{"formula": "rearranged amorphous SiO2 with OH, then modified by adding 4.1 HF per nm²", "case": "recoil ejection of H2O from the surface, 1.45 nm² cell at 0 K, H2O (no covalent bonds to the surface, H highest) kicked as a whole along the outward normal", "xc": "r2SCAN", "remark": "a learned potential made the glass", "⟨d(H-O)⟩ within the group before the kick [Å]": 0.97, "O-H distance at its nearest contact with the surface (before the kick) [Å]": 1.71, "initial net Bader charge of the group [e]": 0.02, "net atomic charge from Bader analysis of the H atom about to be kicked [e]": 0.66}